Crystal & System & Method & Remark & Result \\
\hline
Si2H6* → SiH3SiH2* + H* on Ru(0001) precovered with 5.9 Cl/nm² & surface cell area 1.02 nm² & RPBE//rev-vdW-DF2 & an adsorbate has partly split & reverse activation energy relative to the separately adsorbed products 0.57 eV \\
the reaction HCOOH* → CHOH* + O* on Rh(111) precovered with 1.9 (Cp) per nm² & 1.57 nm² cell & RPBE//rev-vdW-DF2 & - & reverse activation energy relative to the separately adsorbed products 0.70 eV \\
CH3CH2I* → CH3CHI* + H* on Mo(110) precovered with 10.7 O/nm² & surface cell area 1.12 nm² & r²SCAN+rVV10//rev-vdW-DF2 & the same calculation in rev-vdW-DF2 missed its lab check on clean surfaces' barriers; the layer rearranges into a higher form than its reference, and a lower one may exist; an adsorbed state may be short-lived; the layer rearranges into a lower form than its reference; the layer has a lower arrangement that the search missed; further bonds break past the saddle & reverse activation energy relative to the separately adsorbed products 0.96 eV \\
reaction Si2H6* → SiH3SiH2* + H* on Co/Si-terminated CoSi(100) precovered with 1.9 (EtCp) per nm² & surface cell area 1.56 nm² & r²SCAN+rVV10//rev-vdW-DF2 & the same calculation in rev-vdW-DF2 missed its lab check on clean surfaces' barriers; the slab's lower magnetic state isn't used & reverse activation energy relative to the separately adsorbed products 0.82 eV; ETS − E(gas-phase reactant) -2.41 eV \\